First-principles data

At the TPSS level, Mg3GeC2N6 (C2/m) (remark: doubtful: it includes the strain energy of another functional's geometry) shows a mixing energy relative to MgCN2 and MgGeN2 in the R-3m structure of 195.0 meV/atom.